Calculated properties

formula	symmetry	case	theory	remark	result
cubic silicon (Si)	Fd$\bar{3}$m, No. 227	Si-site Hf impurity at the 90-degree Shockley partial dislocation, Burgers vector 1/6⟨112⟩, line along ⟨110⟩, glide plane (111), core structure: glide set, with the single-period reconstruction, one defect per 15.4 Å of line	HSE06 on r2SCAN geometries	the same calculation in r2SCAN missed its lab check	binding energy to the dislocation (positive if they attract, Fermi level 0.1 eV above the valence band) 1.79 eV; binding energy to the dislocation (positive if they attract, Fermi level 0.98 eV above the valence band) 2.15 eV
cubic gallium arsenide (GaAs)	F$\bar{4}$3m, No. 216	oxygen on the arsenic sublattice at the As core of a vacancy-type Frank partial, (111) stacking fault bounded by a 1/3⟨111⟩ partial running along ⟨110⟩, minimum-energy core found, linear defect density 1 per 16.0 Å	DFT-r2SCAN	this method missed its lab check in Si; the clean core has a lower form, which was corrected for	binding energy to the dislocation (positive if they attract, charge 0) 1.75 eV
cubic silicon carbide (SiC)	F$\bar{4}$3m, No. 216	Li interstitial at the C-core 90° Shockley partial dislocation, Burgers vector 1/6⟨112⟩, line along ⟨110⟩, glide plane (111), core structure: glide set, with the double-period reconstruction, one defect per 12.3 Å of line	dielectric-dependent r2SCAN hybrid on r2SCAN geometries	the same calculation in r2SCAN missed its lab check in Si	binding energy to the dislocation (positive if they attract, charge +1) 0.88 eV
hexagonal gallium nitride (GaN)	P6$_3$mc, No. 186	B substituting for Ga at an a-type threading edge dislocation (TED), Burgers vector 1/3⟨11-20⟩, line along [0001], glide plane (1-100), core structure: 8 ring, one defect per 10.4 Å of line	DFT-r2SCAN	this method missed its lab check in Si	binding energy to the dislocation (positive if they attract, Fermi level 0.5 eV above the valence band) 3.69 eV; binding energy to the dislocation (positive if they attract, Fermi level 2.03 eV above the valence band) 3.69 eV
cubic indium phosphide (InP)	F$\bar{4}$3m, No. 216	substitutional Al on the In site at the P-core 30° Shockley partial, Burgers vector 1/6⟨112⟩, line along ⟨110⟩, glide plane (111), core structure: glide set, with its core atoms paired along the line, one defect per 16.7 Å of line	DFT-r2SCAN	this method missed its lab check in Si	binding energy to the dislocation (positive if they attract, Fermi level 0.49 eV above the valence band) 0.15 eV; binding energy to the dislocation (positive if they attract, Fermi level 0.99 eV above the valence band) 0.15 eV
cubic gallium phosphide (GaP)	F$\bar{4}$3m, No. 216	gallium vacancy in the gallium core of the Lomer dislocation, Burgers vector 1/2⟨110⟩, line along ⟨110⟩, glide plane (001), core structure: 5/7 ring, one defect per 15.4 Å of line	dielectric-dependent r2SCAN hybrid on r2SCAN geometries	the same calculation in r2SCAN missed its lab check in Si; may be much too strong, as the cell's other dislocations add to the shear; includes the potential of a charged line, which depends on the cell; the crystal between the cell's cores is strongly sheared; a neighbour fills the vacancy at the core or in the bulk	binding energy to the dislocation (positive if they attract, Fermi level at mid-gap, charge +1 at the core and -2 in the bulk) 2.44 eV